Simulation summary

At the RPBE level, the Mo-Mo contact between bcc (110) faces with interfacial Si at 7.1 at/nm² (bottom-to-top order, close-packed directions parallel) (remark: the same calculation in r2SCAN missed its lab check; an idealized interface; the parted faces rebuild; a lower structure may exist) shows a W_sep at the weakest cut of 4.09 J/m².
According to RPBE, the Σ9 (111)/(-1-15)[1-10] asymmetric tilt grain boundary in fluorite CoSi2 (remark: not checked against measurements; may include another fault beside the boundary; a lower structure may exist) has a separation work of 2.43 J/m².
According to r2SCAN, the Σ57 (871)[-111] symmetric tilt grain boundary in fcc Rh (remark: not checked against measurements; a lower structure may exist; the work of separation may be too high; may not be converged; may depend on the cell's size) has a separation work of 4.11 J/m².
At the PBEsol level, the (122) twin boundary of MnP-structured NiSi (remark: not checked against measurements; the work of separation may be too high; may not be converged; the cut leaves faces that lie above the crystal's plain ones) shows a separation work of 3.20 J/m².